First-principles data

Crystal & Symmetry & Functional & Remark & Energy of mixing from ZnGa2O4 and ZnAl2O4 in the Fd-3m structure [meV/atom] \\
\hline
Zn2Al3GaO8 & R-3m & HSE12s & doubtful: it includes the strain energy of another functional's geometry & 5.950 \\